DFT results

* C2GaTi4 (space group Cmcm, #63), neutral gallium-on-titanium antisite defect (GaTi) (14-fold site), simulation box of 42 atoms: PBEsol density of electronic states g(E) within roughly 0.4 eV on either side of the Fermi level 0.520 states/eV per atom
* CuGa2Pd3 (space group P4/mmm, #123), (110) surface, thickness t = 8.8 Å: HISS+SOC calculated energy band gap 0.00 eV
* RhSbSe4 (space group C2/m): r²SCAN (remark: doubtful: it includes the strain energy of another functional's geometry) formation energy per atom -0.40 eV per atom
* InGa3Al3N7 (space group Cm): PET-OMAD-S (machine-learned potential) formation energy per atom -0.87 eV per atom
* 1T-NbTe2 (space group P-3m1), Ti substituting for Nb, 1 in 9: r2SCAN+SOC (remark: doubtful: it includes the strain energy of another functional's geometry) ΔE_sub -0.94 eV
* HgK2SeTe (space group P2_1/m, #11), (010) surface, thickness t = 9.1 Å: LDA CBM depth below vacuum 3.05 eV
* Co3ZnGa2 (space group P4/mmm): SevenNet-0 (machine-learned potential) volume per atom 11.9 A^3/atom
* Mo2N3 (space group Cm, #8), (010) surface, thickness t = 4.3 Å: HISS CBM depth below vacuum 3.68 eV
* Cd3Zn2S3Te2 (space group I-4m2), neutral Cd vacancy (next to 4 S), 30-atom cell, from the pure elements: PET-MAD-S 1.6 (machine-learned potential) energy of formation 3.46 eV
* BiKSeTe (space group R3m, #160), (11-20) surface, thickness t = 6.6 Å: HSE06 CBM depth below vacuum 3.19 eV
* RhV7 (space group I4/mmm, #139), (100) surface, thickness t = 4.2 Å: HSE06 work function 4.63 eV
* InScSe2 (space group R3m, #160): SevenNet-0 (machine-learned potential) elastic stiffness c44 11.34 GPa, Voigt-Reuss-Hill Poisson ratio ν_VRH 0.323, speed of sound (longitudinal, polycrystalline) 3.358 km/s, polycrystalline shear wave velocity 1.718 km/s, Debye temperature derived from elastic moduli 192.7 K